First-principles data

Calculations on wurtzite GaN with Y on 8.33% of the cation sites ((0001) film at +1% biaxial strain, one quasi-random Ga44Y4N48 cell) with r2SCAN+rVV10 (remark: not checked against measurements) yield a lattice constant a of 3.264 Å and a lattice constant c of 5.177 Å.
Calculations on O-vacancy defect in an a-In-Zn-O film composition of In:Zn = 1:5 (atomic) with DD-PBE0 (remark: a learned potential made the glass; not checked against measurements) yield a standard deviation over samples of the long-range migration barrier from the deepest site (charge +2) of 0.25 eV.
With r2SCAN with a full core hole, we obtain for an O atom (neighbours Ga at 1.81 Å (which has 4 O), In at 2.18 Å (6 O), In at 2.20 Å (5 O); 2.52 Å from the defect) at an O vacancy (charge +2; the missing O was bonded to 3 In and 1 Ga; nearest metals In at 2.2 Å, Ga at 2.2 Å, In at 2.4 Å, In at 2.7 Å and Zn at 3.0 Å) in amorphous In-Ga-Zn oxide (In:Ga:Zn = 4:1:1) (remark: such values missed their lab check; a learned potential made the glass; includes a lasting rearrangement of the glass) a shift of the onset of the O K-edge absorption (relative to the same atom without the defect) of -0.58 eV and a shift of the centroid of the O K-edge absorption (relative to the same atom without the defect) of -0.26 eV.
With r2SCAN+rVV10, we obtain for a surface Ru atom (bonded to 9 Ru, and to 2 Si of the adsorbate; 0.1 Å above the adsorbate-free surface's top heavy atom) beside reacted Si2Cl6 (split into ClSi (on Ru), 3 × Cl (on Ru) and Cl2Si (on Ru)) on bare (0001)-oriented ruthenium surface (surface coverage 0.99 nm⁻²) (remark: other products may be lower) a shortest bond length Ru-Ru of 2.66 Å, a longest bond length Ru-Ru of 2.82 Å, a shortest bond length Ru-Si (to the adsorbate) of 2.28 Å and a longest bond length Ru-Si (to the adsorbate) of 2.36 Å.
With LAK on r2SCAN geometries, we obtain for an O atom (bonded to 1 In, 1 Ga and 1 Zn; to 2 In, 1 Ga and 1 Zn without the defect; 3.60 Å from the defect) at interstitial H (charge -1; as a hydroxyl; nearest metals Zn at 2.6 Å, Ga at 2.6 Å, In at 2.8 Å, Ga at 2.9 Å and Zn at 3.3 Å) in non-crystalline In–Ga–Zn oxide with [In]:[Ga]:[Zn] = 3:2:1 (remark: such values missed their lab check; a learned potential made the glass; metals trap two of the electrons, and in HSE06 such forms are almost never as stable as charge +1; includes a lasting rearrangement of the glass) a quadrupole coupling C_Q of ¹⁷O of 4.73 MHz.
Calculations on Hf(HCl)(NH2)Cl3 adsorbed on Hf/N-terminated HfN(100) with r2SCAN+rVV10//rev-vdW-DF2 (remark: the same calculation in rev-vdW-DF2 missed its lab check; the program warned about an electronic state; some starts fell apart, so it may be short-lived) yield a formation energy (against Hf(s), HCl(g), NH3(g) and H2(g)) of -10.49 eV.
With scalar-relativistic ωB97M-V, we obtain for an isolated pair of neutral Nb and Tc atoms (lowest electronic state found, relative to the separate atoms) (remark: not checked against measurements) an interaction energy (0.7 Å apart) of 858.5 eV, an interaction energy (0.8 Å apart) of 513.1 eV, an interaction energy (0.9 Å apart) of 300.9 eV, an interaction energy (1 Å apart) of 175.8 eV, an interaction energy (1.1 Å apart) of 102.4 eV and an interaction energy (1.2 Å apart) of 58.54 eV.
Calculations on adsorbed CH₃CH(C)NCHCNC(CH)CH₂ on Ni(111) with RPBE//rev-vdW-DF2 (remark: the same calculation in rev-vdW-DF2 missed its lab check) yield a formation energy (against CH4(g), NH3(g) and H2(g)) of 13.63 eV.